Simulation summary

r2SCAN0 gives monoclinic CuO an E_form of -0.94 eV atom⁻¹. Experimentally, CuO (C2/c) has a formation enthalpy of -157.3 kJ/mol (monoclinic).